First-principles data

Formula & Symmetry & System & Functional & Result \\
\hline
Ca$_3$SbN & Pm$\bar{3}$m & - & G₀W₀@r2SCAN & computed target G0W0 bandgap for the scissors-shifted spectrum 1.46 eV; computed G0W0 band gap 1.46 eV \\
Ga$_2$TeS$_2$ & I4$_1$md & gap: G0W0, wavelength: 589, thickness: 500 & G₀W₀@r2SCAN & computed target G0W0 bandgap for the scissors-shifted spectrum 3.59 eV \\
BaMg$_2$Sb$_2$ & P$\bar{3}$m1 & - & G₀W₀@r2SCAN & computed target G0W0 bandgap for the scissors-shifted spectrum 1.72 eV; computed G0W0 band gap 1.72 eV \\
Mg2CdZnSe4 & I-42m & - & G₀W₀@r2SCAN & computed target G0W0 bandgap for the scissors-shifted spectrum 3.30 eV; computed G0W0 band gap 3.30 eV \\
Sr2AuSb & Fm-3m & - & G₀W₀@r2SCAN & computed target G0W0 bandgap for the scissors-shifted spectrum 1.05 eV; computed G0W0 band gap 1.05 eV \\